Computed values

crystal; symmetry; theory; result
GaZrTe; P4/nmm; r2SCAN; "average Bader volume per Ga atom 20.6 Å³; average Bader volume per Zr atom 15.4 Å³; average Bader volume per Te atom 30.0 Å³"
monoclinic Os3URb2O12; C2; r2SCAN; "number of electrons in occupied 4p states per Rb atom 6.0; rubidium 4p band centre (filled states only, Fermi level at zero) -10.71 eV; number of electrons in occupied 6d states per U atom 1.7; uranium 6d band centre (filled states only, Fermi level at zero) -4.81 eV; number of electrons in occupied 5f states per U atom 2.5; uranium 5f band centre (filled states only, Fermi level at zero) -3.05 eV"